Computed values

bare W(110) versus amorphous Si3N4 with 4.3 NH2 and 4.3 NH per nm², initial uptake of tetraisopropoxohafnium with no inhibitor, precursor at 10 Pa by transition-state theory on rev-vdW-DF2//r2SCAN+rVV10 (no better than guessing on published processes) (remark: this method missed its lab check on sticking probabilities; first steps on ideal surfaces, not a film's selectivity; one patch of a glass that a learned potential made; the slab has a lower form; this approach missed its lab check on selectivity; uptake on W(110) may be too high) -> log10 of the uptake rate on W(110) over that on Si3N4 (150 °C) 0.1, log10 of the uptake rate on W(110) over that on Si3N4 (250 °C) 1.6, log10 of the uptake rate on W(110) over that on Si3N4 (350 °C) 2.9